Q: What does rev-vdW-DF2//r2SCAN+rVV10 give for the reaction Ru(EtCp)2 → C14H17Ru* + H* (by C-H scission; Ru(EtCp)2 = bis(ethylcyclopentadienyl)ruthenium) at a full inhibitor layer of thiophene (bound by thiophene → C4H4S*; 2.5 per nm²), less one molecule per cell, on bare Ru(0001) (1.57 nm² cell) (remark: not checked against measurements; an unconfirmed saddle)?
A: The energy of the transition state with respect to the separated reactants is -0.14 eV, the transition-state energy relative to the adsorbed state is 0.88 eV and the increase in TS energy caused by the inhibitor, relative to the uninhibited surface, each at its best site is 1.70 eV.

Task: estimate the LDA on r2SCAN+rVV10 geometries result for a vacuum-separated Hf0.5Zr0.5O2 (010) slab containing 4 cation planes and constructed from the non-centrosymmetric orthorhombic structure (space group Pca2_1) (polar axis c, Hf and Zr in alternate planes, bare) (remark: not checked against measurements).
Answer: surface energy (mean of both faces) 2.0 J m-2, E_rel (reference: bulk monoclinic P21/c) 875.0 meV per cation, bulk energy difference ΔE, parent phase minus monoclinic (P21/c) phase 43.3 meV per cation and magnitude of the vacuum-level step across the film 0.00 eV